| compound | symmetry | functional | calculated direct bandgap E_g,dir (G0W0 with SOC) [eV] | lowest direct bandgap relative to the fundamental bandgap (one-shot GW with spin-orbit interaction) [eV] |
|---|---|---|---|---|
| RaHgTe2 | I4/mcm | G₀W₀@r2SCAN (with r2SCAN's spin-orbit coupling added) | 1.53 | 0.45 |
| Be2Si2C3 | I-4m2 | G₀W₀@r2SCAN | 2.71 | 0.90 |